PBEsol predicts that face-centered cubic palladium (under uniaxial strain of +2.4% in the [001] direction) has a density of states N(E) averaged over approximately E_F ± 0.2 eV of 2.123 states/eV per atom, an average v_F of 2.994 10⁵ m/s, a ħω_p (directional average) of 7.463 eV, an ab-plane unscreened plasma frequency of 7.472 eV, a c-axis Drude plasma frequency of 7.444 eV and a (ρλ)_avg over directions of 4.008 10⁻¹⁶ Ω m². As measured, unstrained Pd (Fm-3m) has a plasma energy of 5.67 eV (from infrared Drude fit, optical).
PW91 gives trigonal Hf2TiC2N (P-3m1) a density of states N(E) averaged over approximately E_F ± 0.2 eV of 0.184 states/eV per atom.
rev-vdW-DF2 gives tetragonal Hf2MoTiN4 (hafnium molybdenum titanium nitride) (I4/mmm) a density of states N(E) averaged over approximately E_F ± 0.2 eV of 0.576 states/eV per atom.
r2SCAN predicts that trigonal Hf3MoAl2N2 (hafnium molybdenum aluminum nitride) (P3m1) has a density of states N(E) averaged over approximately E_F ± 0.2 eV of 0.321 states/eV per atom.
r2SCAN gives γ-molybdenum monocarbide (under uniaxial strain of +1.5% in the [11-20] direction) a density of states N(E) averaged over approximately E_F ± 0.2 eV of 0.199 states/eV per atom, an average v_F of 5.759 10⁵ m/s, a ħω_p (directional average) of 4.157 eV, a (ρλ)_avg over directions of 17.25 10⁻¹⁶ Ω m², an elastic strain energy of 3.999 meV per atom and a uniaxial stress σ (positive in tension) of 7.993 GPa.
PBE predicts that trigonal Hf2ZrC2N (P-3m1) has a density of states N(E) averaged over approximately E_F ± 0.2 eV of 0.166 states/eV per atom.
r2SCAN predicts that PdNiSn2 (P-3m1) has a density of states N(E) averaged over approximately E_F ± 0.2 eV of 0.472 states/eV per atom, an average v_F of 7.752 10⁵ m/s, a G_H of 43.20 GPa, an aggregate Young's modulus Y (VRH) of 115.8 GPa, a C11 of 158.2 GPa and a C12 of 107.6 GPa.
r2SCAN predicts that B2 ruthenium monoaluminide (Pm-3m) has a density of states N(E) averaged over approximately E_F ± 0.2 eV of 0.758 states/eV per atom and an average v_F of 5.785 10⁵ m/s.